Calculations on the Y_i defect in silicon-I (net spin 2 μB at charge +1 and 3 μB at charge 0) with r2SCAN meta-GGA (remark: the spin is unsure; such energies were too low in their lab check) yield a vertical emission energy if radiative (electron capture at charge +1) of 0.12 eV, a vertical photoionization energy (electron release from charge 0) of 0.21 eV, a vertical emission energy if radiative (hole capture at charge 0) of 0.56 eV and a vertical photoionization energy (hole release from charge +1) of 0.65 eV.

With HSE06 on r2SCAN geometries, we obtain for an O atom (bonded to 3 In; 2.53 Å from the defect) at an O vacancy holding two H (charge +2; as one H on metal and a hydroxyl; the missing O was bonded to 3 In; nearest metals In at 1.8 Å, In at 2.3 Å, In at 2.3 Å, In at 3.2 Å and In at 3.6 Å) in amorphous multicomponent oxide with In, Ga and Zn cations in a mole ratio of 10:1:1 (remark: such values missed their lab check; a learned potential made the glass) a quadrupole coupling C_Q of ¹⁷O of 3.50 MHz.